compound & case & method & remark & anharmonic wavenumber estimated from a Morse potential [cm-1] \\
\hline
hydroxylated (101) face of α-cristobalite SiO$_{2}$ with 4.9 OH nm⁻² present as single silanols & band of the O-H stretch of weakly hydrogen-bonded OH bonded to Si (2 modes per cell) at the reacting site after the step O-H* + Si(nPr)(OMe)3 → O-Si(nPr)(OMe)2* + MeOH, cell area 1.6 nm² & r2SCAN+rVV10 & such values missed their lab check in r2SCAN+rVV10; the product may have lower forms; rough for a hydrogen-bonded group & 3531 \\